Calculated properties

Q: What does PET-OMat-S (machine-learned potential) give for tungsten diarsenide (WAs2) in #12 (ε_biax = +1.2% in the (010) plane)?
A: The lowest zone-center optical phonon frequency (negative if imaginary) is 123.3 cm-1.

Task: estimate the GGA-PBEsol result for TaWV2P4 in Fmm2.
Answer: lowest zone-center optical phonon frequency (negative if imaginary) 134.5 cm-1, electron-phonon coupling parameter 0.216 and electron mean free path at 300 K 9.260 nm

Task: estimate the PET-OMat-S (machine-learned potential) result for Ge5SiN8 in F-43m.
Answer: lowest zone-center optical phonon frequency (negative if imaginary) 143.0 cm-1, orientation-averaged phonon thermal conductivity at 300 K 33.90 W/m·K and directionally averaged lattice thermal conductivity at 300 K without isotope scattering 35.83 W/m·K

Q: What does GGA-PBEsol give for Na2PdS2 in #36?
A: The lowest zone-center optical phonon frequency (negative if imaginary) is 32.56 cm-1, the one-third of the trace of the high-frequency dielectric tensor is 6.921 and the orientationally averaged refractive index in the long-wavelength limit is 2.631.

Q: What does HSE give for BSi2As in #122 (under biaxial strain of +1.5% in the (001) plane, other dimensions fixed)?
A: The lowest zone-center optical phonon frequency (negative if imaginary) is 158.6 cm-1.

Q: What does r²SCAN give for K4SeTe in #166?
A: The lowest zone-center optical phonon frequency (negative if imaginary) is 44.79 cm-1, the orientation-averaged phonon thermal conductivity at 300 K is 1.690 W/m·K, the basal-plane (⊥ c) lattice thermal conductivity at T = 300 K is 1.727 W/m·K, the c-axis lattice thermal conductivity at 300 K is 1.615 W/m·K and the directionally averaged lattice thermal conductivity at 300 K without isotope scattering is 1.702 W/m·K.

Task: estimate the PET-OMat-S (machine-learned potential) result for Mn2N in P63/mmc (at 2 GPa).
Answer: lowest zone-center optical phonon frequency (negative if imaginary) 168.9 cm-1

Q: What does PET-OMAD-S (machine-learned potential) give for Sc2In3Ga3N8 in P3m1?
A: The lowest zone-center optical phonon frequency (negative if imaginary) is 40.74 cm-1, the orientation-averaged phonon thermal conductivity at 300 K is 38.36 W/m·K, the basal-plane (⊥ c) lattice thermal conductivity at T = 300 K is 49.32 W/m·K, the c-axis lattice thermal conductivity at 300 K is 16.44 W/m·K and the directionally averaged lattice thermal conductivity at 300 K without isotope scattering is 39.52 W/m·K.

Q: What does MACE-MPA-0 (machine-learned potential) give for WTi3Si2Ge2 in Pmmm?
A: The lowest zone-center optical phonon frequency (negative if imaginary) is -72.73 cm-1.

Q: What does GGA-PBEsol give for LuAgO in #129?
A: The lowest zone-center optical phonon frequency (negative if imaginary) is 41.10 cm-1.

Q: What does r²SCAN give for hexagonal chromium disilicide (ε_biax = -2% in the (0001) plane)?
A: The lowest zone-center optical phonon frequency (negative if imaginary) is 213.2 cm-1.

Q: What does GGA-PBEsol give for LiZrAsO5 in #15?
A: The lowest zone-center optical phonon frequency (negative if imaginary) is -130.9 cm-1, the one-third of the trace of the high-frequency dielectric tensor is 3.612 and the orientationally averaged refractive index in the long-wavelength limit is 1.901.

Task: estimate the GGA-PBEsol result for TaPd2 in #71 (ε_biax = +1.2% in the (001) plane).
Answer: lowest zone-center optical phonon frequency (negative if imaginary) 115.0 cm-1

Q: What does SevenNet-0 (machine-learned potential) give for LaIrIn3 in #107?
A: The lowest zone-center optical phonon frequency (negative if imaginary) is -27.68 cm-1.

Q: What does MACE-MPA-0 (machine-learned potential) give for BaYB2O6 in #148?
A: The lowest zone-center optical phonon frequency (negative if imaginary) is 40.81 cm-1.

Task: estimate the GGA-PBEsol result for BaAgAuTe2 in #67.
Answer: lowest zone-center optical phonon frequency (negative if imaginary) -44.16 cm-1

Q: What does GGA-PBEsol give for SrMgPdGe2 in I-4m2 (+1.5% shear strain between [100] and [001])?
A: The lowest zone-center optical phonon frequency (negative if imaginary) is 87.50 cm-1.

Q: What does r²SCAN give for δ-Pd2Al3 in P-3m1 (+2% biaxial strain in the (11-20) plane, other dimensions held)?
A: The lowest zone-center optical phonon frequency (negative if imaginary) is 133.3 cm-1.

Task: estimate the rVV10 result for YGaTe3 in Cmc21.
Answer: lowest zone-center optical phonon frequency (negative if imaginary) 25.43 cm-1

Task: estimate the GGA-PBEsol result for CsSiS3 in #2 (uniaxially strained by +1.5% along [100]).
Answer: lowest zone-center optical phonon frequency (negative if imaginary) 50.63 cm-1, one-third of the trace of the high-frequency dielectric tensor 4.776 and orientationally averaged refractive index in the long-wavelength limit 2.185

Q: What does HSE06+D3(BJ) give for Zr2Se3Te in #156?
A: The lowest zone-center optical phonon frequency (negative if imaginary) is 33.16 cm-1.

Task: estimate the r²SCAN result for LiTlTiF6 in #149.
Answer: lowest zone-center optical phonon frequency (negative if imaginary) 50.84 cm-1

Task: estimate the PET-MAD-S 1.6 (machine-learned potential) result for Sc2InAlN4 in #12 (-2.4% strain along [100], no Poisson relaxation).
Answer: lowest zone-center optical phonon frequency (negative if imaginary) 180.7 cm-1

Task: estimate the PET-MAD-S 1.6 (machine-learned potential) result for MgPtTe in #216.
Answer: lowest zone-center optical phonon frequency (negative if imaginary) 113.1 cm-1